GGA-PBEsol predicts that In5GaAs3PSb2 (P1) (+2.4% biaxial strain in the (010) plane) has a lowest Γ-point phonon frequency excluding acoustic modes (imaginary reported as negative) of 40.06 1/cm. r²SCAN gives LaPtCu4 (#187) (in the SrPtCu4 lattice) an electronic DOS in a window of about ±0.2 eV centered on the Fermi energy of 0.472 states/eV per atom, an isotropically averaged Drude plasma energy of 4.344 eV, an unscreened plasma energy in the basal plane of 3.590 eV, a bare c-axis plasma frequency ωp,c of 5.552 eV, a product of resistivity and electron mean free path, averaged over directions of 14.42 10⁻¹⁶ Ω m² and a ρ0λ within the basal plane of 18.72 10⁻¹⁶ Ω m².